First-principles data

RhAg2Zn5 (100) [#139] (5.9 Å thick film) was studied in HSE (remark: doubtful: it includes the strain energy of another functional's geometry), where its surface energy equals 1.12 J/m². A zinc-on-iron substitution (Zn_Fe) in FePt6Cu [#123] (1 of 4 replaced) was studied in r²SCAN, where its lattice constant a equals 3.880 Å, its lattice constant c equals 7.729 Å, its mean distance from the doped site to its 12 nearest neighbours equals 2.747 Å and its change in volume per atom equals 0.050 %. Within GGA-PBEsol, In substituting for Al (site 2 of 4) in NiCu5Al4 [P3m1] (8.33% In) is found to have a density of states within about 0.4 eV of the Fermi level of 0.486 states/eV per atom, a spin polarisation near the Fermi level of -9.79 % and a largest spin moment on one atom of 0.249 μB. Within HSE, the (110) surface of SrMoF6 [Fm-3m] (9.2 Å film) is found to have a largest spin moment on one atom of 1.381 μB. Within HSE, KTlI2 [#166] is found to have a computed band gap of 3.82 eV. Ru substituting for Cu in chalcopyrite CuGaSe2 [I-42d] (1 in 10) was studied in r²SCAN0, where its computed widest gap near the Fermi level equals 1.964 eV, its computed gap between filled and empty levels equals 1.964 eV, its net spin moment of the cell equals 3 μB and its largest spin moment on one atom equals 2.231 μB. As measured, undoped CuGaSe2 (I-42d) has a band gap of 1.69 eV (single crystal). Within DFT-LDA, a thin film exposing the (100) face of HfCuSi2 (thickness ≈ 7 Å, Au substituted for the outermost Cu) is found to have a density of states within about 0.2 eV of the Fermi level of 0.553 states/eV per atom. Within GGA-PBEsol, PtPdTeSe3 [#7] is found to have a bulk modulus of 39 GPa. Within LAK, Ga2Mg3Bi3 [Fmmm] (remark: doubtful: it includes the strain energy of another functional's geometry) is found to have a formation energy of 0.19 eV per atom. Within r²SCAN, MgRuCoGe [F-43m] is found to have a computed band gap of 0.00 eV. barium zincate (100) [#62] (14.9 Å thick film) was studied in HSE, where its ionization potential equals 3.75 eV. MgCu2GeSe4 (100) [#121] (5.7 Å thick film) was studied in GGA-PBEsol, where its electron affinity equals 3.67 eV.